## (110) Al5Rh4Nb surface [P4/mmm], film 4.2 angstroms in thickness
r2SCAN+D3(BJ) results
remark: doubtful: the k-mesh, or the interpolation on it, may be too coarse
E_vac − E_F: 4.61 eV

## Pb5Sn2S7 [P-1], (001) surface, 9.2 Å film
HSE results
EA: 3.75 eV

## ScPd4Au3 [I4/mmm], (100) surface, 4.1 Å film
HISS results
E_vac − E_F: 4.94 eV

## La3Rh2 [R-3]
r2SCAN+SOC results
electronic DOS in a window of about ±0.4 eV centered on the Fermi energy: 0.785 states/eV per atom